DFT results

amorphous InGaZnO4 quenched at 270 K/ps, Zn atom (bonded to 5 O; to 3 O without the defect; 2.26 Å from the defect) at an O vacancy holding one H (charge +1; as H on metal; the missing O was bonded to 1 In and 3 Zn; nearest metals Zn at 1.9 Å, Zn at 2.3 Å, In at 2.6 Å, Zn at 2.9 Å and Ga at 3.2 Å)
functional: HSE06 on r²SCAN geometries
remark: such values missed their lab check; a learned potential made the glass; includes a lasting rearrangement of the glass
⁶⁷Zn quadrupole coupling C_Q (eQV_zz/h): 28.6 MHz